DFT results

Formula & System & Functional & Remark & Result \\
\hline
alpha-phase Al$_2$O$_3$ with a clean exposed (0001) plane & ordered monolayer of the carboxylic acid C13H26O2 (R-COOH → RCOO* + H*, R = dodecyl, H* on a surface anion), 3.41 molecules per nm², 2 per cell & r2SCAN+rVV10 on rev-vdW-DF2 geometries & not checked against measurements & ΔE$_{rxn}$ per molecule (vs uncoated surface + gas, negative if favourable) -3.31 eV \\
adsorbate-free W(110) surface & ordered monolayer of the phosphonic acid C8H19O3P (R-PO(OH)2 → RPO3* + H2, R = octyl), 4.72 molecules per nm², 1 per cell & BEEF-vdW on rev-vdW-DF2 geometries & not checked against measurements & ΔE$_{rxn}$ per molecule (vs uncoated surface + gas, negative if favourable) -3.45 eV; WF of the uncoated surface 5.07 eV \\
adsorbate-free Cu(111) surface & ordered monolayer of the thiol C12H23F3S (R-SH → RS* + ½ H2, R = 12,12,12-trifluorododecyl), 3.04 molecules per nm², 1 per cell & r2SCAN+rVV10 on rev-vdW-DF2 geometries & not checked against measurements; without the metal adatoms that real thiolates bind & ΔE$_{rxn}$ per molecule (vs uncoated surface + gas, negative if favourable) -2.44 eV \\
adsorbate-free Ru(0001) surface & ordered monolayer of the carboxylic acid C11H5F17O2 (R-COOH → RCOO* + ½ H2, R = 1H,1H,2H,2H-perfluorodecyl), 2.65 molecules per nm², 1 per cell & optB88-vdW on rev-vdW-DF2 geometries & not checked against measurements & ΔE$_{rxn}$ per molecule (vs uncoated surface + gas, negative if favourable) -2.50 eV \\
adsorbate-free Au(111) surface & ordered monolayer of the phosphonic acid C10H6F17O3P (R-PO(OH)2 → RPO3H* + ½ H2, R = 1H,1H,2H,2H-perfluorodecyl), 2.75 molecules per nm², 1 per cell & optB88-vdW on rev-vdW-DF2 geometries & not checked against measurements; without the herringbone reconstruction & ΔE$_{rxn}$ per molecule (vs uncoated surface + gas, negative if favourable) -1.59 eV \\
bare monoclinic HfO2(001) & ordered monolayer of the thiol C11H24S (R-SH → RS* + H*, R = undecyl, H* on a surface anion), 2.53 molecules per nm², 2 per cell & optB88-vdW on rev-vdW-DF2 geometries & not checked against measurements; includes a rearrangement of the surface & ΔE$_{rxn}$ per molecule (vs uncoated surface + gas, negative if favourable) -2.75 eV \\
pristine ($\bar{1}$11) facet of monoclinic-phase ZrO$_2$ & ordered monolayer of the carboxylic acid C11H5F17O2 (R-COOH → RCOO* + H*, R = 1H,1H,2H,2H-perfluorodecyl, H* on a surface anion), 2.25 molecules per nm², 1 per cell & optB88-vdW on rev-vdW-DF2 geometries & not checked against measurements & ΔE$_{rxn}$ per molecule (vs uncoated surface + gas, negative if favourable) -3.45 eV \\
adsorbate-free Mo(110) surface & ordered monolayer of the phosphonic acid C6H7O3P (R-PO(OH)2 → RPO3* + H2, R = phenyl), 4.77 molecules per nm², 2 per cell & BEEF-vdW on rev-vdW-DF2 geometries & not checked against measurements & ΔE$_{rxn}$ per molecule (vs uncoated surface + gas, negative if favourable) -2.67 eV; WF of the uncoated surface 4.80 eV \\
pristine (001) facet of monoclinic-phase WO$_3$ & ordered monolayer of the carboxylic acid C12H24O2 (R-COOH → RCOO* + H*, R = undecyl, H* on a surface anion), 3.69 molecules per nm², 2 per cell & rev-vdW-DF2 & not checked against measurements; protons moved, so the layer isn't quite the equation's product & ΔE$_{rxn}$ per molecule (vs uncoated surface + gas, negative if favourable) -2.14 eV; area-normalised energy of reaction between the uncoated substrate and the vapour (negative when exothermic) -7.9 eV/nm² \\
Si(111):H (1 H per topmost Si) & ordered monolayer of the alkyne C20H38 (Si-H* + R-C≡CH → Si-CH=CHR*, R = octadecyl), 5.21 molecules per nm², 2 per cell & rev-vdW-DF2 & not checked against measurements & ΔE$_{rxn}$ per molecule (vs uncoated surface + gas, negative if favourable) -2.74 eV; area-normalised energy of reaction between the uncoated substrate and the vapour (negative when exothermic) -14.3 eV/nm² \\
bare Cu2O(111) & ordered monolayer of the thiol C12H10S (R-SH → RS* + H*, R = biphenyl-4-yl, H* on a surface anion), 3.23 molecules per nm², 1 per cell & r2SCAN+rVV10 on rev-vdW-DF2 geometries & not checked against measurements; a non-stoichiometric surface may be more stable; includes a rearrangement of the surface & ΔE$_{rxn}$ per molecule (vs uncoated surface + gas, negative if favourable) -2.78 eV \\
bare TiN(100) & ordered monolayer of the phosphonic acid C2H7O3P (R-PO(OH)2 → RPO3H* + ½ H2, R = ethyl), 3.74 molecules per nm², 1 per cell & BEEF-vdW on rev-vdW-DF2 geometries & not checked against measurements & ΔE$_{rxn}$ per molecule (vs uncoated surface + gas, negative if favourable) -2.72 eV; WF of the uncoated surface 3.15 eV \\